First-principles data

[rSCAN] MoWTe₂S₂, ultrathin sheet: near-Fermi-level density of states (DOS, window half-width ≈ 0.4 eV) = 0.241 states/eV per atom
[SCAN] Si3CGe2 (P3m1), neutral C-on-Si antisite (next to 4 Ge), 24-atom cell: near-Fermi-level density of states (DOS, window half-width ≈ 0.4 eV) = 0.109 states/eV per atom
[DFT (PBEsol)] Ag₈K₂Te₃Se₃ (Pmm2), La incorporated on the K sublattice (La_K) (19-fold site), 1 in every 4 substituted: near-Fermi-level density of states (DOS, window half-width ≈ 0.4 eV) = 0.223 states/eV per atom
[DFT-LDA] VTeSe, Ta incorporated on the vanadium sublattice (Ta_V) in a sheet, Ta doping level: 25%: near-Fermi-level density of states (DOS, window half-width ≈ 0.4 eV) = 0.728 states/eV per atom, spin polarization ratio near the Fermi energy = -6.22 %, total spin moment ms of the cell = 2.742 μ_B, maximum site-projected spin moment = 0.692 μ_B